Simulation summary

According to ωB97M-V//ωB97X-D3(BJ), the gas-phase ligand exchange NbH3Cp2 + AlH3 → NbH4Cp + AlH2Cp (remark: not checked against measurements) has a reaction enthalpy ΔH_r (298 K) of 221.1 kJ mol⁻¹, a Gibbs free energy of reaction at 100 °C and 1 bar of 193.6 kJ mol⁻¹, a Gibbs free energy of reaction at 200 °C and 1 bar of 186.2 kJ mol⁻¹, a Gibbs free energy of reaction at 300 °C and 1 bar of 178.8 kJ mol⁻¹ and a Gibbs free energy of reaction at 400 °C and 1 bar of 171.3 kJ mol⁻¹. At the PW6B95-D3(BJ)//ωB97X-D3(BJ) level, the gas-phase oxidative addition Ir(acac)(cod) + N2H4 → Ir(acac)(NH2)2(cod) (acac: acetylacetonate, cod: 1,5-cyclooctadiene) (remark: the same calculation in ωB97M-V missed its lab check on transition metals' reaction enthalpies) shows a reaction enthalpy ΔH_r (298 K) of -25.1 kJ mol⁻¹. At the PW6B95-D3(BJ)//ωB97X-D3(BJ) level, the gas-phase ligand exchange Ta((CH3)3CN)(N(CH3)2)3 + SiH2Cl2 → TaH((CH3)3CN)(N(CH3)2)2 + SiHCl2N(CH3)2 (remark: not checked against measurements) shows a reaction enthalpy ΔH_r (298 K) of 17.6 kJ mol⁻¹. At the ωB97M-V//ωB97X-D3(BJ) level, the gas-phase oxidative addition Rh(EtCp) + CH3OH → RhH(CH3O)(EtCp) (remark: this method missed its lab check on transition metals' reaction enthalpies) shows a reaction enthalpy ΔH_r (298 K) of -100.0 kJ mol⁻¹, a Gibbs free energy of reaction at 100 °C and 1 bar of -31.8 kJ mol⁻¹, a Gibbs free energy of reaction at 200 °C and 1 bar of -12.9 kJ mol⁻¹, a Gibbs free energy of reaction at 300 °C and 1 bar of 5.9 kJ mol⁻¹ and a Gibbs free energy of reaction at 400 °C and 1 bar of 24.6 kJ mol⁻¹. According to PW6B95-D3(BJ)//ωB97X-D3(BJ), the gas-phase protolysis SnCl4 + HN(CH3)2 → Sn(N(CH3)2)Cl3 + HCl has a reaction enthalpy ΔH_r (298 K) of 65.2 kJ mol⁻¹. According to PW6B95-D3(BJ)//ωB97X-D3(BJ), the reaction of Si(CH3)3(OH) with H2O to form Si(CH3)2(OH)2 and CH4 in the gas phase has a reaction enthalpy ΔH_r (298 K) of -118.4 kJ mol⁻¹. At the CCSD(T)//ωB97X-D3(BJ) level, the reaction of Rh(CH2CHCH2)(CO)2 with PH3 to form Rh(PH2)(CO)2 and CH3CHCH2 in the gas phase (remark: the same calculation in ωB97M-V missed its lab check on transition metals' reaction enthalpies) shows a reaction enthalpy ΔH_r (298 K) of 76.7 kJ mol⁻¹. According to CCSD(T)//ωB97X-D3(BJ), the gas-phase ligand exchange W(CH3)6 + BH3 → WH(CH3)5 + BH2CH3 (remark: not checked against measurements) has a reaction enthalpy ΔH_r (298 K) of -52.5 kJ mol⁻¹.